First-principles data

PET-OMat-S (machine-learned potential) gives Ni3Rh (space group Pm-3m) an E_form of 0.04 eV/atom.

PET-MAD-S 1.6 (machine-learned potential) gives NaLiGeF6 (space group P312) an E_form of -2.97 eV/atom.

DFT (PBEsol) predicts that AgInRuH6 (space group P312) has an E_form of 0.08 eV/atom.

PET-MAD-S 1.6 (machine-learned potential) gives ordered SnS0.375Se0.5Te0.125 (space group R3m) an E_form of -0.40 eV/atom.

r²SCAN+rVV10 gives Mn2SnSe4 (space group Cmmm) an E_form of -0.73 eV/atom.

PET-OMat-S (machine-learned potential) gives In2BiSe (space group R-3m) an E_form of -0.16 eV/atom.

r2SCAN meta-GGA gives B2Ga2Al3Sb7 (space group R3m) an E_form of 0.06 eV/atom.

rVV10 predicts that ordered ZrSe1.5Te0.5 (space group P-6m2) has an E_form of -1.04 eV/atom.

DFT (PBEsol) gives V2RhC (space group R-3m) an E_form of -0.53 eV/atom.

DFT-LDA predicts that Hf2MoAg (space group P4/mmm) has an E_form of -0.15 eV/atom.

HSE06 hybrid DFT gives Sb2Se3 (space group P21/m) an E_form of -0.23 eV/atom. As measured, Sb2Se3 (orthorhombic, Pnma) has a formation enthalpy of -127.6 kJ/mol, or -0.2645 eV/atom (298 K).

SevenNet-l3i5 (machine-learned potential) predicts that LaAuS2 (space group Pnnm) has an E_form of -1.40 eV/atom.

DFT (PBEsol) predicts that YMn2Sn2 (space group I4/mmm) (remark: not the ground state) has an E_form of -0.15 eV/atom.

MACE-MPA-0 (machine-learned potential) gives ordered Cd0.2Zn0.8Se0.8Te0.2 (space group Cm) an E_form of -0.65 eV/atom.

DFT-LDA gives Au4SnGe3As4 (space group P1) (remark: doubtful: it includes the strain energy of another functional's geometry) an E_form of -0.06 eV/atom.

SCAN predicts that SrIrNi (space group Imma) (remark: doubtful: it includes the strain energy of another functional's geometry) has an E_form of -0.19 eV/atom.

r2SCAN meta-GGA gives ordered Rb0.5K0.5MgAs (space group P4mm) an E_form of -0.84 eV/atom.

SCAN+rVV10 predicts that Ni3Sn (space group P6_3/mmc) (remark: doubtful: it includes the strain energy of another functional's geometry) has an E_form of -0.14 eV/atom. Experiment gives Ni3Sn (P63/mmc) a formation enthalpy of -97.3 kJ/mol (298 K).

vdW-DF-cx gives Sr2TlInBrCl5 (space group P1) an E_form of -2.08 eV/atom.

MACE-MPA-0 (machine-learned potential) predicts that Mg3Ti4Al (space group P4/mmm) (remark: doubtful: it relaxed to a cell whose proportions differ from the given one's by over 8%) has an E_form of 0.13 eV/atom.

HSE06 hybrid DFT predicts that Mg4SnSe2Te3 (space group R3m) has an E_form of -0.95 eV/atom.

r²SCAN+D3(BJ) predicts that ordered Al2S2Te0.5Se0.5 (space group Cm) has an E_form of -1.06 eV/atom.

DFT-LDA predicts that HfMoTiN3 (space group P-3m1) (remark: doubtful: it includes the strain energy of another functional's geometry) has an E_form of -1.61 eV/atom.

r2SCAN meta-GGA predicts that Ni4In5Sn3 (space group P-43m) has an E_form of -0.20 eV/atom.

TM predicts that CaZnOTe (space group P6_3mc) has an E_form of -1.60 eV/atom.

r2SCAN meta-GGA predicts that Ba2Mg3Al (space group R-3m) has an E_form of -0.11 eV/atom.

r2SCAN meta-GGA gives Ta2Nb2CN3 (space group Pmm2) an E_form of -1.09 eV/atom.

PET-OMAD-S (machine-learned potential) predicts that ordered Cd0.25Hg0.75S0.75Se0.25 (space group R3m) has an E_form of -0.30 eV/atom.

DFT-LDA predicts that LiLuNiSn (space group F-43m) has an E_form of -0.66 eV/atom.

PET-OMAD-S (machine-learned potential) predicts that LaAuGa2 (space group R-3m) has an E_form of -0.68 eV/atom.

DFT-LDA gives HfMnRuRh (space group F-43m) an E_form of -0.33 eV/atom.

RPA@r²SCAN predicts that Pt2NiAl (space group P4/mmm) has an E_form of -0.69 eV/atom.